Computed values

amorphous-phase InGaZnO$_4$, Zn atom (bonded to 4 O at 1.93 to 2.15 Å), defect-free quenched configuration #2
functional: LAK on r2SCAN geometries
remark: such values missed their lab check; a learned potential made the glass; the sign means little, as η is near 1
C_Q (e²qQ/h) of ⁶⁷Zn: -24.1 MHz